| Crystal | Space group | Case | Functional | Remark | Result |
|---|---|---|---|---|---|
| Br5ClKV | Imm2 | - | LDA | - | electron effective mass 1.10 m_e |
| Ba2Mg2SeS3 | Pmm2 | +2% uniaxial strain along [001] | PBEsol | - | energy relative to the unstrained cell 2.494 meV/atom; uniaxial stress, positive in tension 1.548 GPa |
| AuHfMnRh | F-43m | - | HSE06 | - | calculated band gap 0.00 eV |
| SeSn3Te2 | R32 | - | r²SCAN | - | lowest optical phonon at the zone centre (negative if imaginary) -103.1 cm⁻¹ |
| Cu2NiP4PtSr4 | Imm2 | - | r²SCAN-L | doubtful | density of states within about 0.4 eV of the Fermi level 0.331 states/eV per atom |
| CrNb4 | I4/m | - | HSEsol | - | volume 16.2 Å³/atom |
| AsMoP | Cmc21 | - | r²SCAN | - | lowest optical phonon at the zone centre (negative if imaginary) 148.1 cm⁻¹ |
| O8Si3Sn | Cmmm | - | PBEsol | without LO-TO splitting | highest zone-center phonon 893 cm-1 |
| Cu2GaNi2Zr | Imm2 | - | PBEsol | without LO-TO splitting | highest zone-center phonon 375 cm-1 |
| CGaNbTi | P63mc | - | LDA | - | volume 13.5 Å³/atom |
| BiGe2InTe5 | Cm | - | r²SCAN0 | - | calculated band gap 1.32 eV |
| Al2InP3 | Imm2 | biaxial ε∥ = -1.2%, (001) plane | HSE06 | - | calculated band gap 2.15 eV |
| MoRu | P-6m2 | - | PBEsol | - | resistivity at 300 K 15.6 μΩ cm |
| CaCu2SiS4 | I-42m | +0.8% uniaxial strain along [100] | r²SCAN | without LO-TO splitting | highest zone-center phonon 516 cm-1 |
| CoInMoRh5 | Pmmm | - | PET-OMat-S (machine-learned potential) | - | bulk modulus 198 GPa |
| TiFePt2 | Fmmm | - | HSE06 | - | volume 14.6 Å³/atom |